According to r²SCAN+rVV10, the WC-type NbN (20-21) surface has a specific surface energy of 3.30 J/m2.
According to r2SCAN meta-GGA, the MnN (111) surface (space group F-43m, cubic) (remark: on the Mn side of (111), nearest to Mn) has a DFT-r2SCAN energy of side-by-side CH4 dissociation products of 0.05 eV.
According to r²SCAN+rVV10, the TiCuGa2 (111) surface (space group P4/mmm, tetragonal) has a workfunction of 4.42 eV.
At the r2SCAN meta-GGA level, La2Pd4GaGe3 (space group P-4m2, tetragonal) shows a shear modulus of elasticity of 35 GPa and a Young's modulus E of 95 GPa.